Calculated properties

Within rMS-RPBEl, Zr4TiGa (space group P4/mmm) is found to have a calculated band gap of 0.0 eV.